Calculated properties

orthorhombic BaLu2O4 (space group Cmcm) | r2SCAN meta-GGA | formation energy: -3.5 eV/atom
tetragonal TiB2 (space group I41/amd) | DFT (PBEsol) | formation energy: -1.1 eV/atom; vs observed: TiB2 (P6/mmm): formation enthalpy = -77.4 kcal/mol (298 K, oxygen bomb calorimetry)
Li2VO3(OH) (space group P21) | r2SCAN+rVV10 | formation energy: -2.3 eV/atom
rhombohedral MnTi3O6 (space group R-3) | r2SCAN meta-GGA | formation energy: -3.0 eV/atom
cubic MnN (space group Fm-3m), non-spin-polarized | r2SCAN meta-GGA | formation energy: 0.2 eV/atom
orthorhombic TaNbN3 (space group Pmmn) | r2SCAN meta-GGA | formation energy: -1.2 eV/atom
orthorhombic LuBiO4 (space group Cmmm) | r2SCAN+rVV10 | formation energy: -2.2 eV/atom
monoclinic CoCuGe2 (space group P21) | r2SCAN meta-GGA | formation energy: 0.2 eV/atom
cubic Rb3VO4 (space group P213) | r2SCAN meta-GGA | formation energy: -2.3 eV/atom
orthorhombic Pd2PtB (space group Pnma) | r2SCAN meta-GGA | formation energy: -0.3 eV/atom
trigonal AuHf4Te8 (space group P-3m1) | r2SCAN meta-GGA | formation energy: -0.8 eV/atom
monoclinic KBa6GdZr2Ti6O24 (space group Cm) | r2SCAN meta-GGA | formation energy: -3.4 eV/atom
CoZn3 (space group Pm-3m) | r2SCAN+rVV10 | formation energy: 0.0 eV/atom
Hf2TaN2 (space group P4/nmm) | r2SCAN meta-GGA | formation energy: -1.5 eV/atom
monoclinic NaZr2N3 (space group C2/m) | r2SCAN meta-GGA | formation energy: -1.6 eV/atom
triclinic Mg4AlTi7O16 (space group P-1) | r2SCAN+U | formation energy: -3.1 eV/atom
Mg2MnN2 (space group Immm) | r2SCAN+rVV10 | formation energy: -0.8 eV/atom
trigonal MgNi21Pt42Ag8 (space group P3m1) | r2SCAN meta-GGA | formation energy: -0.1 eV/atom
triclinic KLiCuPO4 (space group P1) | HSE06 hybrid DFT | formation energy: -2.0 eV/atom
Pd2Bi (space group P63/mmc) | r2SCAN+rVV10 | formation energy: -0.2 eV/atom
triclinic NaSr3SiS3 (space group P-1) | r2SCAN meta-GGA | formation energy: -1.8 eV/atom
trigonal Sc5SnB8Sb (space group P3m1) | r2SCAN+rVV10 | formation energy: -0.8 eV/atom
orthorhombic GaAl2Te3 (space group Cmc21) | r2SCAN+D4 | formation energy: -0.4 eV/atom
monoclinic Sr16PoTe15O64 (space group P2) | r2SCAN meta-GGA | formation energy: -2.0 eV/atom